Calculated properties

| crystal | space group | theory | density [g/cm³] | mean distance to the nearest neighbour [Å] | lattice constant a [Å] | lattice constant c [Å] | mean distance from the Hg site to its 14 nearest neighbours [Å] |
|---|---|---|---|---|---|---|---|
| Sc5Pt4Hg intermetallic | P4/mmm | DFT-r2SCAN | 10.84 | 2.866 | 3.380 | 16.16 | 3.177 |